Task: estimate the r2SCAN+U result for CdCoTc2O6 (R-3).
Answer: magnetic moment 0.00 μB per atom

Task: estimate the HSE result for CoFe5O8 (#12).
Answer: magnetic moment 0.50 μB per atom

Q: What does r²SCAN give for Er4Sc2O9 (#12) (remark: 4f moments left out)?
A: The magnetic moment is 0.00 μB per atom.

Q: What does r²SCAN give for NaBiO2 (#14)?
A: The magnetic moment is 0.00 μB per atom.

Task: estimate the r2SCAN+U result for Ba3FeIrO7 (#107).
Answer: magnetic moment 0.00 μB per atom

Q: What does GGA-PBE give for ordered ReO3-type FeZrF6?
A: The magnetic moment is 0.50 μB per atom.

Q: What does r2SCAN+rVV10 give for KAg2SbS4 (I222)?
A: The magnetic moment is 0.00 μB per atom.

Q: What does r²SCAN give for hexagonal perovskite Ba5Ta4O15?
A: The magnetic moment is 0.00 μB per atom.